r2SCAN+rVV10 predicts that a substrate-free Hf0.5Zr0.5O2 film with a thickness of 8 cation layers, cut parallel to the (101) plane of the polar Pca21 crystal (polar axis: c, ordering: alternate Hf and Zr planes, adsorbates per 37 Å²: 1 NH2⁻ on positive face, 1 H⁺ on negative face) (remark: not checked against measurements; sensitive to the arrangement of H; the k-mesh can miss a band edge) has an IE (positive polar face) of 6.20 eV, a VBM depth below the vacuum level of the negative polar face of 5.78 eV, an electron affinity χ of the positively poled surface of 2.15 eV, an electron affinity E_vac − EC on the side with negative bound polarization charge of 1.73 eV and a computed band gap Eg (counting any surface states) of 4.06 eV.